First-principles data

Ba$_{2}$CaNb$_{4}$O$_{12}$Pb in I4/mmm by DFT (PBE) (remark: doubtful: it includes the strain energy of another functional's geometry) => ΔE$_{mix}$ vs. P4/mmm BaCaNb$_{2}$O$_{6}$ and P4/mmm BaPbNb$_{2}$O$_{6}$ 1.364 meV atom⁻¹